La3Ga5O12 (space group Ia-3d) by r2SCAN -> mean Bader basin volume (La) 17.3 Å³, mean Bader basin volume (Ga) 8.3 Å³, mean Bader basin volume (O) 13.3 Å³
Sc2BiTe (space group Pbcm) by r2SCAN+rVV10 -> mean Bader basin volume (Sc) 12.7 Å³, mean Bader basin volume (Bi) 40.9 Å³, mean Bader basin volume (Te) 39.3 Å³
LiCuCdF6 (space group P-31c) by r2SCAN -> mean Bader basin volume (Li) 2.8 Å³, mean Bader basin volume (Cu) 7.0 Å³, mean Bader basin volume (Cd) 14.2 Å³, mean Bader basin volume (F) 13.5 Å³
CuTaO$_3$ (space group R$\bar{3}$, #148) by r2SCAN -> mean Bader basin volume (Cu) 11.7 Å³, mean Bader basin volume (Ta) 9.3 Å³, mean Bader basin volume (O) 12.3 Å³
NbRh$_3$Zn$_2$ (space group P4/mmm, #123) by r2SCAN -> mean Bader basin volume (Nb) 12.2 Å³, mean Bader basin volume (Rh) 17.1 Å³, mean Bader basin volume (Zn) 11.2 Å³
SrBeAsF (space group P4/nmm, #129) by r2SCAN -> mean Bader basin volume (Sr) 17.0 Å³, mean Bader basin volume (Be) 2.8 Å³, mean Bader basin volume (As) 35.8 Å³, mean Bader basin volume (F) 13.7 Å³
Ni$_3$CoTe$_8$ (space group C2/m, #12) by r2SCAN+rVV10 -> mean Bader basin volume (Ni) 12.6 Å³, mean Bader basin volume (Co) 12.1 Å³, mean Bader basin volume (Te) 27.8 Å³
MgGaAlTe$_4$ (space group I$\bar{4}$, #82) by r2SCAN+rVV10 -> mean Bader basin volume (Mg) 7.7 Å³, mean Bader basin volume (Ga) 18.0 Å³, mean Bader basin volume (Al) 8.6 Å³, mean Bader basin volume (Te) 47.4 Å³
Zn$_2$Ga$_4$Al (space group R$\bar{3}$m, #166) by r2SCAN -> mean Bader basin volume (Zn) 16.5 Å³, mean Bader basin volume (Ga) 17.9 Å³, mean Bader basin volume (Al) 14.4 Å³
Ba$_2$ZnPuS$_5$ (space group Cmc2$_1$, #36) by r2SCAN+rVV10 -> mean Bader basin volume (Ba) 25.9 Å³, mean Bader basin volume (Zn) 13.4 Å³, mean Bader basin volume (Pu) 18.8 Å³, mean Bader basin volume (S) 29.7 Å³
InSn$_4$As$_5$ (space group R3m, #160) by r2SCAN+rVV10 -> mean Bader basin volume (In) 22.6 Å³, mean Bader basin volume (Sn) 31.5 Å³, mean Bader basin volume (As) 33.7 Å³
HfIrPtCu (space group Pmmm, #47) by r2SCAN -> mean Bader basin volume (Hf) 11.4 Å³, mean Bader basin volume (Ir) 18.8 Å³, mean Bader basin volume (Pt) 18.8 Å³, mean Bader basin volume (Cu) 11.3 Å³
C12H14Cl2N2O2 (space group C2/c) by r2SCAN+rVV10 -> mean Bader basin volume (C) 9.2 Å³, mean Bader basin volume (H) 5.6 Å³, mean Bader basin volume (O) 16.8 Å³, mean Bader basin volume (N) 13.7 Å³, mean Bader basin volume (Cl) 29.8 Å³
La$_5$InTe$_8$ (space group I$\bar{4}$, #82) by r2SCAN+rVV10 -> mean Bader basin volume (La) 23.2 Å³, mean Bader basin volume (In) 26.4 Å³, mean Bader basin volume (Te) 39.3 Å³
Rb$_3$PrBi$_2$Se$_6$ (space group C2/m, #12) by r2SCAN+rVV10 -> mean Bader basin volume (Rb) 28.6 Å³, mean Bader basin volume (Pr) 21.1 Å³, mean Bader basin volume (Bi) 24.1 Å³, mean Bader basin volume (Se) 38.2 Å³
Rb$_2$PaCl$_7$ (space group C2/c, #15) by r2SCAN+rVV10 -> mean Bader basin volume (Rb) 28.1 Å³, mean Bader basin volume (Pa) 17.4 Å³, mean Bader basin volume (Cl) 30.3 Å³
KAu4Sn2 (space group I-4c2) by r2SCAN -> mean Bader basin volume (K) 21.7 Å³, mean Bader basin volume (Au) 24.6 Å³, mean Bader basin volume (Sn) 22.8 Å³
KYb(NH$_2$)$_4$ (space group C2/c, #15) by r2SCAN -> mean Bader basin volume (K) 20.9 Å³, mean Bader basin volume (Yb) 13.3 Å³, mean Bader basin volume (N) 18.6 Å³, mean Bader basin volume (H) 5.1 Å³
UFeAs (space group C2/m, #12) by r2SCAN -> mean Bader basin volume (U) 20.6 Å³, mean Bader basin volume (Fe) 13.2 Å³, mean Bader basin volume (As) 21.3 Å³
HfPdIn (space group P$\bar{6}$2m, #189) by r2SCAN -> mean Bader basin volume (Hf) 15.2 Å³, mean Bader basin volume (Pd) 22.1 Å³, mean Bader basin volume (In) 19.9 Å³
Cs3LiSn4 (space group Cmcm) by r2SCAN -> mean Bader basin volume (Cs) 43.1 Å³, mean Bader basin volume (Li) 4.5 Å³, mean Bader basin volume (Sn) 49.6 Å³
Fe2B3 (space group P63/mmc) by r2SCAN -> mean Bader basin volume (Fe) 9.1 Å³, mean Bader basin volume (B) 6.8 Å³
V4O7F5 (space group P1) by r2SCAN+U -> mean Bader basin volume (V) 6.7 Å³, mean Bader basin volume (O) 14.5 Å³, mean Bader basin volume (F) 13.3 Å³
Sr$_5$Ir (space group Pmma, #51) by r2SCAN -> mean Bader basin volume (Sr) 40.6 Å³, mean Bader basin volume (Ir) 55.6 Å³
SrLaAgTe$_2$Se (space group Cmcm, #63) by r2SCAN+rVV10 -> mean Bader basin volume (Ag) 22.2 Å³, mean Bader basin volume (Sr) 20.7 Å³, mean Bader basin volume (La) 22.3 Å³, mean Bader basin volume (Te) 42.5 Å³, mean Bader basin volume (Se) 32.1 Å³
Hf$_3$Rh$_4$Si$_4$ (space group Immm, #71) by r2SCAN -> mean Bader basin volume (Hf) 13.3 Å³, mean Bader basin volume (Rh) 18.0 Å³, mean Bader basin volume (Si) 14.3 Å³
ScZrFeIr (space group F$\bar{4}$3m, #216) by r2SCAN -> mean Bader basin volume (Sc) 10.0 Å³, mean Bader basin volume (Zr) 13.4 Å³, mean Bader basin volume (Fe) 16.8 Å³, mean Bader basin volume (Ir) 26.1 Å³
K$_2$CeUN$_4$ (space group P2/m, #10) by r2SCAN -> mean Bader basin volume (K) 20.0 Å³, mean Bader basin volume (Ce) 17.5 Å³, mean Bader basin volume (U) 16.1 Å³, mean Bader basin volume (N) 16.5 Å³
Hf6P2S (space group C2/m) by r2SCAN -> mean Bader basin volume (Hf) 17.4 Å³, mean Bader basin volume (P) 21.5 Å³, mean Bader basin volume (S) 19.2 Å³
Ca$_4$Rh$_4$Si$_3$ (space group C2/c, #15) by r2SCAN -> mean Bader basin volume (Ca) 13.5 Å³, mean Bader basin volume (Rh) 25.2 Å³, mean Bader basin volume (Si) 18.7 Å³
Ni$_7$(PO$_4$)$_6$ (space group C2/m, #12) by r2SCAN+U -> mean Bader basin volume (Ni) 8.3 Å³, mean Bader basin volume (P) 2.9 Å³, mean Bader basin volume (O) 14.0 Å³
SrIn₂UBr₈ (space group P1̄, #2) by r2SCAN+U -> mean Bader basin volume (Sr) 20.3 Å³, mean Bader basin volume (In) 33.6 Å³, mean Bader basin volume (U) 20.3 Å³, mean Bader basin volume (Br) 42.2 Å³